DFT results

Task: estimate the DFT-HSE06 result for NaYIn2Cl6 (space group R3).
Answer: formation energy per atom -1.7 eV per atom

Task: estimate the SevenNet-l3i5 (machine-learned potential) result for TiMoNiGa5 (space group Pmm2).
Answer: formation energy per atom -0.3 eV per atom

Q: What does DFT-HSE06 give for Zn3Al2Se6 (space group R3)?
A: The formation energy per atom is -0.9 eV per atom.

Q: What does PET-MAD-S 1.6 (machine-learned potential) give for Ti2TaMo5 (space group P42/mmc)?
A: The formation energy per atom is -0.1 eV per atom.

Q: What does rev-vdW-DF2 give for Se2I (space group C2/m)?
A: The formation energy per atom is -0.1 eV per atom.

Q: What does DFT-r2SCAN give for TiNi4Ga3 (space group I4/mmm)?
A: The formation energy per atom is -0.5 eV per atom.

Task: estimate the MS0 result for NiAs-type chromium(II) telluride.
Answer: formation energy per atom -0.2 eV per atom

Q: What does DFT-r2SCAN give for GeSb2Se4 (space group I-4m2)?
A: The formation energy per atom is -0.1 eV per atom.

Task: estimate the DFT-PBEsol result for In2AsSb (space group Aem2).
Answer: formation energy per atom -0.1 eV per atom

Q: What does SOGGA give for AgCo8 (space group I4/mmm)?
A: The formation energy per atom is 0.2 eV per atom.

Q: What does DFT-r2SCAN give for Sc3SiCP2N (space group Pm)?
A: The formation energy per atom is -1.1 eV per atom.

Q: What does DFT-PBEsol give for LiCu2F6 (space group P321) (remark: doubtful)?
A: The formation energy per atom is -1.7 eV per atom.

Q: What does SevenNet-0 (machine-learned potential) give for Sr2Ti2As2OF2 (space group I4/mmm)?
A: The formation energy per atom is -2.4 eV per atom.

Task: estimate the BLYP result for AgLiCdSiS4 (space group I-4).
Answer: formation energy per atom -0.8 eV per atom

Q: What does DFT-r2SCAN give for Pb4SSe2Te (space group I-42m)?
A: The formation energy per atom is -0.4 eV per atom.

Q: What does DFT-r2SCAN give for layered double perovskite Cs4CdBi2Cl12?
A: The formation energy per atom is -1.7 eV per atom.